{"formula": "hexagonal YSH", "sg": "P6₃/mmc, No. 194", "case": "+2% biaxial strain in the (11-20) plane, other dimensions held", "xc": "DFT-r2SCAN", "calculated band-gap energy [eV]": 2.46}
{"formula": "orthorhombic Sc₂S₂Te", "sg": "Immm, No. 71", "xc": "M11-L", "calculated band-gap energy [eV]": 1.33}
{"formula": "chalcopyrite ZnSnN₂", "sg": "I-42d, No. 122", "case": "+1% biaxial strain in the (001) plane", "xc": "DFT-HSE06", "calculated band-gap energy [eV]": 1.18}
{"formula": "tetragonal Au₂CdSiTe₄", "sg": "I-4, No. 82", "xc": "TASK", "calculated band-gap energy [eV]": 0.43}
{"formula": "cubic Sn₃PbTe₄ (tin lead telluride)", "sg": "Pm-3m, No. 221", "xc": "optB88-vdW", "calculated band-gap energy [eV]": 0.30}
{"formula": "InGa2N3", "sg": "Imm2", "xc": "DD-PBE0", "calculated band-gap energy [eV]": 1.64}
{"formula": "orthorhombic Nb-Mn compound Nb₃Mn", "sg": "Cmmm, No. 65", "xc": "HSE03", "calculated band-gap energy [eV]": 0.00}
{"formula": "monoclinic Cd₄Hg₂S₃TeSe₂", "sg": "Cm, No. 8", "xc": "TPSS", "remark": "doubtful: the gap is so narrow that the bands may be crossed or inverted", "calculated band-gap energy [eV]": 0.05}